Crystal  Space group  Method  θD from elastic constants [K]
TaPd2Au  R-3m, #166  DFT-PBEsol  253.2
GaAl4N2As3  I-4m2, #119  DFT-HSE06  481.4
NiMoCl6  R-3, #148  DFT-PBEsol  333.0
calcium metaborate  Cccm, #66  DFT-PBEsol  750.7
Nb2MoNi  P4/mmm  DFT-r2SCAN  345.7
Rb2GeSb2  Ibam, #72  DFT-HSE06  132.2
Nb2NiAs  P2_1/m, #11  DFT-HSE06  457.1
Mo2WAl  P4/mmm  DFT-r2SCAN  378.2